Simulation summary

BaWSe4 in Pnma was studied in r2SCAN+rVV10, where its magnetic moment per atom equals 0.00 μB per atom.
Within r2SCAN, TiPt5Ge in P4/mmm is found to have a magnetic moment per atom of 0.00 μB per atom.